We ran DFT (PBE) on SiGeO₄ [C222₁] (remark: doubtful: it includes the strain energy of another functional's geometry) and found that its energy relative to the composition-weighted average of SiO₂ and GeO₂ in their P43212 forms is 15.54 meV per atom.